Simulation summary

Q: What does r2SCAN meta-GGA give for CrS (space group P63/mmc) (remark: not the ground state)?
A: The magnetic moment is 1.99 μB per atom.

Q: What does r2SCAN meta-GGA give for Mn5Al3 (space group #140)?
A: The magnetic moment is 2.19 μB per atom.

Task: estimate the PBEsol+SOC result for Hf2Ir2Co2ZnIn (space group P-4m2).
Answer: magnetic moment 0.14 μB per atom

Q: What does r2SCAN meta-GGA give for CsRbIrCl4Br2 (space group I-4m2) (+2.4% biaxial strain in the (001) plane)?
A: The magnetic moment is 0.11 μB per atom.